{"formula": "adsorbate-free CoSi2(111) cut to expose an intact Si-Co-Si sandwich layer", "case": "C atom (bonded to 3 H and N; one of 4 alike) of intact adsorbed Hf(NEtMe)4, coverage 0.91 per nm²", "xc": "r2SCAN ΔSCF on r2SCAN+rVV10 geometries", "remark": "not checked against measurements", "core-level C 1s binding-energy shift (relative to C bonded to 3 H and N in gaseous Hf(NEtMe)4, a mean over 4 such atoms, after adding the adsorbate-free surface's work function) [eV]": -0.11, "initial-state part of the C 1s shift (relative to C bonded to 3 H and N in gaseous Hf(NEtMe)4, a mean over 4 such atoms, after adding the adsorbate-free surface's work function) [eV]": 1.92, "final-state (screening) part of the C 1s shift (relative to C bonded to 3 H and N in gaseous Hf(NEtMe)4, a mean over 4 such atoms, after adding the adsorbate-free surface's work function) [eV]": -2.03}
{"formula": "bare (0001)-oriented titanium surface", "case": "C atom (in C3H7Si; bonded to 2 H and Si, and to 3 Ti of the surface; one of 2 alike) of reacted SiMe3Cl (split into C3H7Si (on Ti), 2 × H (on Ti) and Cl (on Ti)), coverage 0.84 per nm²", "xc": "PBEsol ΔSCF on r2SCAN+rVV10 geometries", "remark": "not checked against measurements; other products may be lower", "BE(C 1s) + Φ(adsorbate-free surface) − BE(C 1s, C bonded to 3 H and Si in SiMe3Cl gas) [eV]": -1.98}
{"formula": "pristine β-Si3N4(10-10)", "case": "C atom (bonded to 3 H and N; one of 2 alike) of intact adsorbed SiMe3(NMe2), coverage 0.76 per nm²", "xc": "PBEsol ΔSCF on r2SCAN+rVV10 geometries", "remark": "not checked against measurements; a bond of the surface opens", "C 1s binding energy shift vs. C bound to 3 H and N in gas-phase DMATMS [eV]": 1.01}
{"formula": "bare (111)-oriented rhodium surface", "case": "C atom (bonded to O and Co, and to Rh of the surface; one of 4 alike) of intact adsorbed dicobalt hexacarbonyl tert-butylacetylene, coverage 1.01 per nm²", "xc": "RPBE ΔSCF on r2SCAN+rVV10 geometries", "remark": "not checked against measurements; partly dissociated, with a bond stretched by over 18%; at best metastable, as a reacted form is lower", "core-level C 1s binding-energy shift (relative to C bonded to O and Co in gaseous CCTBA, a mean over 6 such atoms, after adding the adsorbate-free surface's work function) [eV]": -2.57}